DD-PBE0 on HSE06 geometries run on α-aluminum oxide [R-3c], complex of La substituting for Al and interstitial Cu (La_Al–Cuᵢ), charge 0, spin 1/2, about C1 symmetry, nucleus: Al with 6 O at 1.77 to 2.11 Å, 4.08 Å from the atom with the most spin (remark: this charge is never the stable one) finished: ²⁷Al nuclear quadrupole coupling constant (NQCC) = -15.6 MHz, site spin magnetisation (Voronoi-cell integration) = 0.006 electrons
r2SCAN on HSE06 geometries run on AlN (aluminum nitride), complex of Ca substituting for Al and Ti substituting for Al (Ca_Al–Ti_Al), charge -1, spin 1/2, about Cs symmetry, nucleus: Al with 4 N at 1.84 to 1.90 Å, 3.16 Å from the atom with the most spin, mean of 2 alike finished: ²⁷Al nuclear quadrupole coupling constant (NQCC) = -2.93 MHz, site spin magnetisation (Voronoi-cell integration) = 0.002 electrons